First-principles data

sX-LDA predicts that a sheet of Al2Se3 [P3m1] (2 layers) (remark: doubtful) has a CBM depth below vacuum of 7.1 eV.

r2SCAN+rVV10 predicts that a (11$\bar{2}$0)-oriented surface of ilmenite nickel titanate (5.0 Å film) (remark: not the ground state) has a CBM depth below vacuum of 5.1 eV.

DFT-r2SCAN gives a (010)-oriented surface of AgCoF$_4$ [Cmmm] (10.9 Å film) (remark: not the ground state) a CBM depth below vacuum of 6.8 eV.

HSE12 predicts that a (11$\bar{2}$0)-oriented surface of CaZnGe [P6$_3$/mmc] (4.2 Å film) has a CBM depth below vacuum of 3.0 eV.

DFT (LDA) predicts that a (11$\bar{2}$0)-oriented surface of SrAuBi [P6$_3$mc] (4.8 Å film) has a CBM depth below vacuum of 3.0 eV.

DFT-HSE06 predicts that the (11-20) surface of delafossite CuAlO2 [R-3m] (7.1 Å film) has a CBM depth below vacuum of 2.4 eV.

mBEEF predicts that a (11$\bar{2}$0)-oriented surface of Ge$_5$Si$_4$C [R3m] (3.8 Å film) has a CBM depth below vacuum of 4.7 eV.

In the lab, Y2O3 (Ia-3) shows an electron affinity of 1.84 eV. DFT-HSE06 predicts that a (001)-oriented surface of monoclinic yttrium oxide [C2/m] (22.5 Å film) has a CBM depth below vacuum of 1.3 eV.

r2SCAN+rVV10 predicts that the (11-20) surface of SrNiF6 [R-3m] (10.7 Å film) has a CBM depth below vacuum of 7.6 eV.

r2SCAN+D3(BJ)-ATM predicts that a (100)-oriented surface of Sr$_2$Cu$_2$ZnO$_2$S$_2$ [I4/mmm] (4.0 Å film) has a CBM depth below vacuum of 1.6 eV.

DFT-PBEsol gives a (100)-oriented surface of Cd$_4$HgSeTe$_4$ [Imm2] (4.5 Å film) a CBM depth below vacuum of 3.6 eV.

HSE12+SOC gives a (010)-oriented surface of LiTlZnSe$_2$ [C2/m] (4.1 Å film) a CBM depth below vacuum of 2.5 eV.

DFT-PBEsol predicts that the (010) surface of RbCaBrI2 [P21/m] (6.9 Å film) has a CBM depth below vacuum of 2.5 eV.

r2SCAN+SOC predicts that the (100) surface of BeCu2Br4 [I-42m] (5.6 Å film) has a CBM depth below vacuum of 2.9 eV.

r2SCAN+D3(BJ) gives a (001)-oriented surface of BaSnS$_3$ [Pnma] (7.3 Å film) a CBM depth below vacuum of 3.4 eV.

DFT-r2SCAN gives a (001)-oriented surface of NaVF$_4$ [P2$_1$/c] (11.0 Å film) a CBM depth below vacuum of 4.3 eV.

DFT-r2SCAN gives a (100)-oriented surface of CuCd$_2$InS$_4$ [I$\bar{4}$2m] (14.1 Å film) a CBM depth below vacuum of 4.1 eV.

Experiment gives CdSe (wurtzite, P63mc) an electron affinity of 4.95 eV (300 K). DFT-PBEsol gives a (110)-oriented surface of zinc-blende cadmium selenide (4.3 Å film) a CBM depth below vacuum of 3.8 eV.

r2SCAN+D3(BJ)-ATM gives a (001)-oriented surface of KInGe$_2$O$_6$ [C2/c] (8.2 Å film) a CBM depth below vacuum of 4.8 eV.

mBEEF predicts that a (11$\bar{2}$0)-oriented surface of HgAsP [P3m1] (7.0 Å film) has a CBM depth below vacuum of 4.7 eV.

DFT-r2SCAN gives a (110)-oriented surface of SrFeO$_2$Cl [C2/m] (10.8 Å film) (remark: not the ground state) a CBM depth below vacuum of 3.5 eV.

sX-LDA gives tellurium incorporated on the sulfur sublattice (Te$_\text{S}$) (site 4 of 4) in a sheet of Hf$_3$TiS$_4$Se$_4$ (1 in 12) (remark: doubtful) a CBM depth below vacuum of 5.4 eV.

DFT-HSE06 gives a (010) thin film of MgHgS$_2$ (about 9 Å thick (on the ordered crystal's own axes), with Cd for the outermost Hg) a CBM depth below vacuum of 4.2 eV.

LDA+U gives a (100)-oriented surface of CaZrV$_2$O$_8$ [I$\bar{4}$m2] (10.5 Å film) a CBM depth below vacuum of 4.8 eV.

As measured, BaSnO3 (Pm-3m) has an electron affinity of 3.91 eV. AM05 predicts that a (11$\bar{2}$0)-oriented surface of BaSnO$_3$ (barium stannate) [R$\bar{3}$] (8.5 Å film) has a CBM depth below vacuum of 2.5 eV.

DFT (LDA) gives a sheet of CrS2 [R3m] (2 layers) (remark: doubtful) a CBM depth below vacuum of 5.1 eV.

HLE16 predicts that a sheet of HfZrTiS6 [Cm] (1 layer) has a CBM depth below vacuum of 7.1 eV.

EV93 predicts that a (010)-oriented surface of Ca$_2$AlGeAs [P2$_1$/m] (4.2 Å film) has a CBM depth below vacuum of 2.7 eV.

rev-vdW-DF2 predicts that a sheet of SnGeSb4Te8 [C2/m] (1 layer) has a CBM depth below vacuum of 4.4 eV.

HISS gives a (11$\bar{2}$0)-oriented surface of NaMgCuF$_6$ [P312] (10.3 Å film) (remark: doubtful: the run may have ended in a false, metastable or unconverged electronic or spin state) a CBM depth below vacuum of 7.0 eV.

DFT-HSE06 gives a (100)-oriented surface of HfTiS$_4$ [P2$_1$] (17.4 Å film) a CBM depth below vacuum of 5.3 eV.

HSE12s predicts that a (010)-oriented surface of Pb$_3$S$_2$Se [P2$_1$/m] (8.4 Å film) has a CBM depth below vacuum of 3.1 eV.